Calculated properties

BAs (F-43m), intrinsic stacking fault on (111), under 3% tensile strain along the plane's normal, counting the work against that constant stress, repeated every 48 Å by HSE06 on r²SCAN geometries (remark: not checked against measurements) => calculated reference band gap, defect-free bulk 1.767 eV